DFT results

With r²SCAN+rVV10, we obtain for Mg3Sc2Ru [P4/mmm, #123] a density of electronic states g(E) within roughly 0.4 eV on either side of the Fermi level of 0.417 states/eV per atom.

Calculations on Co3PtCu8Al2 [Pm, #6] with DFT-r2SCAN yield a total magnetic moment per atom of 0.40 μB per atom.